Calculated properties

compound	space group	case	functional	remark	average volume per atom [Å^3/atom]
Mo3W2Nb3	Immm	-	PET-OMat-S (machine-learned potential)	-	16.7
HgSnPb3Te5	R3m	-	HSE	-	32.8
Ir2PtCoGe2Si6	Pm	biaxially strained by -3% in the (001) plane	r2SCAN+SOC	-	15.0
CoFe3Si4	R3	-	GGA-PBEsol	-	10.7
W3Se2Te4	P3m1	-	rev-vdW-DF2	-	24.5
Cd8Pt	I4/mmm	-	PET-OMAD-S (machine-learned potential)	-	19.4
TaV8	I4/mmm	biaxially strained by +0.75% in the (001) plane	GGA-PBEsol	-	13.7
SnBi2CaO6	P-6m2	-	HSE	-	15.6
MnNiSeS	Pmm2	-	r2SCAN+rVV10	-	17.1
PtAl	P63/mmc	-	r²SCAN	-	16.6
Sn2N2BrI	Pmm2	-	HSE06+D3(BJ)	-	21.7
Au2KP	I-42d	biaxially strained by -0.75% in the (001) plane	MACE-MPA-0 (machine-learned potential)	doubtful	31.3
CH4N2Se	P21212	at 1 GPa	HSE06+D3	-	11.0
Ti2Rh	I4/mmm	at 2.5 GPa	PET-OMat-S (machine-learned potential)	-	15.2
Pt3Se4Te2	Cm	1.5 GPa	r2SCAN+D3(BJ)	-	21.3
InSc2YAs	P4/mmm	-	mBEEF	-	26.9